DFT results

hybrid DFT (HSE06) gives Mg3 Mn3 Se4 Te2 (P3m1) (biaxially strained by +1% in the (0001) plane) (remark: not the ground state) a largest spin moment on one atom of 4.621 μB, an energy relative to the unstrained cell of 1.394 meV/atom and a mean in-plane stress, positive in tension of 0.774 GPa.

DFT-PBEsol predicts that Al1 Ga2 P1 Sb2 (Imm2) has a computed smallest direct gap of 0.219 eV.

hybrid DFT (HSE06) gives Sn3Si5 (R3m) a computed smallest direct gap of 0.514 eV.

DFT-PBEsol gives MoV2C2 (R-3m) (on the lattice of ZrV2C2) a density of states within about 0.2 eV of the Fermi level of 0.880 states/eV per atom.